Calculations on intermetallic Ir3CuAl4 (I4/mmm, tetragonal) (ordering with I4/mmm symmetry, 42% of pairs unlike) with r²SCAN (remark: doubtful) yield an energy relative to the P4/mmm order of 5.975 meV/atom.